First-principles data

α-sodium disulfide / DFT-LDA / electron band mass 0.35 m₀
LiAsSe$_{2}$ in No. 8 / DFT-LDA / electron band mass 0.07 m₀
GaAlSe3 in C2/m / PBEsol+D3(BJ) (remark: doubtful: the gap is so narrow that the bands may be inverted) / electron band mass 0.07 m₀
Zn$_{2}$SnSiO$_{6}$ in No. 146 / GGA-PBE / electron band mass 0.23 m₀
GeC$_{4}$Si$_{3}$ in No. 156, at 20 GPa / GGA-PBE / electron band mass 0.48 m₀
PbMgSeTe in No. 156 / GGA-PBE / electron band mass 0.39 m₀
ScGaO$_{3}$ in No. 12 / GGA-PBE / electron band mass 0.45 m₀
MgZn$_{3}$O$_{4}$ in No. 156, +2% biaxial strain in the (0001) plane / DFT-LDA / electron band mass 0.19 m₀
Pb$_{2}$Sc$_{2}$Te$_{5}$ in No. 8 / GGA-PBEsol / electron band mass 0.69 m₀
2H-SiC in P63mc / AM05 / electron band mass 0.36 m₀ [observed: SiC (α, wurtzite, P63mc): electron mass = 0.6 m_e]
La$_{2}$PbS$_{4}$ in No. 122, +3% uniaxial strain along [110] / GGA-PBE (remark: doubtful) / electron band mass 0.54 m₀
Ba3In2O3S3 in Imm2 / PBE+D3 / electron band mass 0.42 m₀